Within r²SCAN with HSE06 band edges, Si on Ga's site in LiGaSi2O6 (space group C2/c) (remark: further charges may be stable; The perfect crystal gains by a distortion that a defect or a carrier set off in another calculation, so it is probably unstable at 0 K, and these numbers are for the undistorted form) is found to have a ZPL energy for hole capture by the 0 charge state of 5.38 eV, a Franck-Condon shift dFC for capture of a hole by a center of charge 0 of 1.90 eV, a mean phonon energy ħω for hole capture at q = 0 of 66 meV, a Huang–Rhys factor S (lower bound, hole capture, q = 0) of 28.7, a classical energy barrier for hole capture by multiphonon emission at charge 0 of 1.59 eV and a peak emission energy Eem for hole capture at charge 0 (if radiative) of 3.48 eV.

An O self-interstitial in Bi6O12Te (space group No. 148) was studied in r²SCAN+rVV10 with HSE06 band edges (remark: further charges may be stable), where its zero-phonon line for electron capture in charge state +2 equals 2.87 eV, its reorganisation energy λ for electron capture by a centre of charge +2 equals 0.77 eV, its average phonon energy for electron capture in charge state +2 equals 55 meV, its S (Huang–Rhys, lower bound) for e⁻ capture at q = +2 equals 13.9, its classical CC-diagram barrier to nonradiative electron trapping by a defect of charge +2 equals 1.43 eV and its emission peak energy for radiative electron capture in charge state +2 equals 2.10 eV.

Yb at the Mg position in ordered MgSe0.5S0.5 (space group No. 166) was studied in r²SCAN with HSE06 band edges, where its zero-phonon line for electron capture in charge state +1 equals 1.62 eV, its reorganisation energy λ for electron capture by a centre of charge +1 equals 0.37 eV, its average phonon energy for electron capture in charge state +1 equals 35 meV, its S (Huang–Rhys, lower bound) for e⁻ capture at q = +1 equals 10.5, its classical CC-diagram barrier to nonradiative electron trapping by a defect of charge +1 equals 1.06 eV and its emission peak energy for radiative electron capture in charge state +1 equals 1.25 eV.

N at the O position in BaGa2Ge2O8 (space group No. 14) (site 4e at 0.01 0.08 0.3) was studied in r²SCAN with HSE06 band edges, where its ZPL energy for hole capture by the -1 charge state equals 3.21 eV, its Franck-Condon shift dFC for capture of a hole by a center of charge -1 equals 1.10 eV, its mean phonon energy ħω for hole capture at q = -1 equals 60 meV, its Huang–Rhys factor S (lower bound, hole capture, q = -1) equals 18.4, its classical energy barrier for hole capture by multiphonon emission at charge -1 equals 1.01 eV and its peak emission energy Eem for hole capture at charge -1 (if radiative) equals 2.11 eV.